Simulation summary

Sn(NH3)2Br2 [Fmm2, #42] / HSE06 hybrid DFT / computed least direct gap: 3.37 eV